Computed values

Crystal  Symmetry  System  Method  Remark  Result
SrCoCuZn  R3m  -  vdW-DF-cx  -  total magnetic moment per atom 0.12 μB per atom
tetragonal Hg3 Se4 Sn1  I4/mmm, No. 139  -  PET-OMat-S (machine-learned potential)  -  mean atomic volume 25.1 Å³/atom
monoclinic C₄H₆Se₄  P2₁/c, No. 14  -  r2SCAN+D3(BJ)  -  density 3.408 g/cc; mean nearest-neighbour distance 1.354 Å; lattice parameter a 3.406 Å; cell parameter along the b axis 12.62 Å; lattice constant c 8.477 Å; conventional-cell β 98.17 °
YHf2N3  I4/mmm  -  LAK  -  mean density of states in a window of roughly ±0.2 eV centred on E_F 0.229 states/eV per atom
tetragonal Ge1 Ta1 V1  I4/mmm, No. 139  -  r2SCAN meta-GGA  -  mean atomic volume 15.2 Å³/atom
Ti2RhCu3Al2  P3m1  -  PET-OMat-S (machine-learned potential)  -  wavenumber of the lowest-lying optical phonon at the Brillouin zone centre (negative if imaginary) 90.05 cm^-1
trigonal Pt1 S6 Sn1 Ti1  P3̄1c, No. 163  -  MS-PBEl  doubtful: it includes the strain energy of another functional's geometry  enthalpy of formation -0.59 eV per atom
monoclinic In3 S4 Sb1 Te2  Cm, No. 8  -  HSE06 hybrid DFT  -  density 4.258 g/cc; mean nearest-neighbour distance 2.535 Å; lattice parameter a 13.15 Å; cell parameter along the b axis 7.622 Å; lattice constant c 8.263 Å; conventional-cell β 126.9 °
cubic Al2 Fe6 O1  Fm3̄m, No. 225  spins parallel  DFT (PBEsol)  -  mean density of states in a window of roughly ±0.2 eV centred on E_F 1.204 states/eV per atom; maximum atom-resolved spin moment 1.335 μ_B
tetragonal Al1 Ir6 Zr1  P4/mmm, No. 123  +2% uniaxial strain along [001]  HSE06 hybrid DFT  -  computed band gap 0.00 eV
monoclinic Ge1 N2 O8 Sr1  C2/m, No. 12  -  DFT (PBEsol)  -  wavenumber of the lowest-lying optical phonon at the Brillouin zone centre (negative if imaginary) -54.27 cm^-1; direction-averaged optical dielectric constant 3.591; mean long-wavelength refractive index 1.895
monoclinic F7 Sr1 Ta1  P2₁/m, No. 11  -  DFT (PBEsol)  -  enthalpy of formation -3.52 eV per atom
tetragonal Nb8 Re1  I4/mmm, No. 139  -  r2SCAN meta-GGA  -  bulk modulus B_0 193 GPa
monoclinic Ca1 Cu4 Mg1 Sb4 Sr2  C2/m, No. 12  +1% biaxial strain in the (001) plane  rev-vdW-DF2  -  mean density of states in a window of roughly ±0.4 eV centred on E_F 0.124 states/eV per atom
rhombohedral ordered Cd₀.₈Zn₀.₂S  R3m, No. 160  -  DFT (PBEsol)  -  mean atomic volume 23.7 Å³/atom
orthorhombic Co2 Fe3 Ni1 Pt6  Amm2, No. 38  -  r2SCAN meta-GGA  -  total magnetic moment per atom 1.39 μB per atom